Computed values

Crystal; Symmetry; System; Method; Remark; Result
Ag3Cu2; R-3m; neutral Ag vacancy (next to 9 Ag and 3 Cu), 35-atom cell; DFT-PBEsol; -; D(E) averaged from about 0.4 eV below to about 0.4 eV above EF 0.286 states/eV per atom
Pd7Cu4In; P-1; (001) surface, 19.8 Å film; WC; -; E_vac − EF 4.95 eV
BiSb₅Se₃Te₆; P3m1; neutral point defect Bi_{Se} (next to 6 Sb), 45-atom simulation cell, with respect to the elemental phases; optB88-vdW; doubtful: it includes the strain energy of another functional's geometry; energy of formation 1.73 eV
RbHgF₂Br (110) surface; P2₁/m; d_slab = 3.9 Å; DFT-PBEsol; -; ionization potential 7.01 eV
4Hb-TaSe₂; P6₃/mmc; point defect Re_{Ta} (site 2 of 2), 1/12 substitution; DFT-r2SCAN; doubtful: it includes the strain energy of another functional's geometry; energy of substitution 1.20 eV
MgPd6Zn5; Cmmm; neutral Zn vacancy (site 2 of 3), 36-atom cell; BEEF-vdW; -; D(E) averaged from about 0.4 eV below to about 0.4 eV above EF 0.241 states/eV per atom
FeAs₄ (010) surface; C2/m; d_slab = 11.2 Å; DFT-HSE06; -; CBM depth below vacuum 4.73 eV
NbW3Mo2; P4/mmm; neutral Mo vacancy, 24-atom cell, from the pure elements; optB88-vdW; doubtful: it includes the strain energy of another functional's geometry; energy of formation 3.30 eV